Computed values

Compound; Space group; Case; Method; Remark; E_surf [J m⁻²]; expt.
Al3 Pd1 Si2 Y3; P-62m, No. 189; (20-21) surface plane; r²SCAN; -; 1.36; -
Sr3GeN3; R-3; (01-12) surface; r²SCAN; -; 0.75; -
B2 ZrIr; -; (211) surface plane; r²SCAN; perhaps lowered by a distortion; 1.45; -
monoclinic zirconia; -; (11-1) surface plane; r²SCAN; -; 1.16; ZrO2 (monoclinic, P21/c): mean surface energy = 3.4 J/m² (surface enthalpy, anhydrous surface, averaged over facets, calorimetry on nanoparticles)
CdHfO3 (cadmium hafnate); Pnma, No. 62; (001) surface plane; r²SCAN; -; 1.35; -
Li1 Lu1 O8 W2; P2/c, No. 13; (010) surface plane; r²SCAN+rVV10; -; 0.78; -
Ba1 K1 P1 Se4; Pnma, No. 62; (100) surface plane; r²SCAN+rVV10; -; 0.31; -
AlSiCN; P3m1; (10-11) surface; r²SCAN+rVV10; may be polar; 3.48; -
Sr3SiO5; P4/ncc; (101) surface; r²SCAN; -; 1.04; -
Bi1 In1 S1; C2/m, No. 12; (100) surface plane; r²SCAN+rVV10; -; 0.18; -
CaSc2O4 (calcium scandate); Pnma, No. 62; (001) surface plane; r²SCAN; -; 1.20; -
Al1 La5 Te4; I4/m, No. 87; (001) surface plane; r²SCAN; -; 0.50; -